Simulation summary

4H-SiC, Ag substitutional on Si, 4H polytype, neutral defect on the hexagonal Si site with 3 unpaired electrons by HSE06 (remark: from a small supercell, whose images affect the defect strongly) -> radial distance R of the 3 nearest C atoms from Ag 2.12 Å, Ag–C stretching force constant for the 3 nearest C neighbors 6.7 eV/Å², Ag–C distance (4th nearest C atom) 2.14 Å, Ag–C stretching force constant for the 4th nearest C atom 5.9 eV/Å²